DFT results

| crystal | functional | remark | separation work [J m-2] |
|---|---|---|---|
| Nb3Te(100) on top of AlInP2(100) [zincblende (110)] | r2SCAN+rVV10 | this method failed a lab check: work of separation | 2.22 |